Calculated properties

compound	symmetry	case	method	remark	result	expt.
BaCuGeSr	R3m, No. 160	-	DFT-LDA	-	D(E) averaged from about 0.2 eV below to about 0.2 eV above EF 0.836 states/eV per atom; mean magnitude of the group velocity on the Fermi surface 2.488 10⁵ m/s	-
W5Si3	C2/c	Hf substituting for W (15-fold site), 1 in 20	r2SCAN meta-GGA	-	D(E) averaged from about 0.4 eV below to about 0.4 eV above EF 0.483 states/eV per atom	-
monoclinic copper germanium sulfide	Cc, No. 9	-	HSE06 hybrid DFT	-	formation energy from the elements -0.44 eV/atom	formation enthalpy = -213.7 kJ/mol (298 K, EMF)
Y4CoCu3	Pmm2	-	HSE12s	-	D(E) averaged from about 0.4 eV below to about 0.4 eV above EF 0.685 states/eV per atom	-
Au3Cu2	I4/mmm, No. 139	-	MACE-MPA-0 (machine-learned potential)	-	average volume per atom 15.7 Å^3/atom	-
O4TaTi(001) surface	P21/c, No. 14	t_film = 10.1 Å	HSE06 hybrid DFT	-	highest spin moment of any atom 0.721 μB	-
Au6Ba2Sr(10-10) surface	P6/mmm, No. 191	t_film = 21.4 Å	HISS	doubtful: it includes the strain energy of another functional's geometry	γ_surf 0.68 J m-2	-
ordered Ba0.5Sr0.5Se0.5Te0.5	R3m, No. 160	-	r2SCAN-L	-	directional harmonic mean hole mass ⟨1/mh*⟩⁻¹ 0.516 m_0	-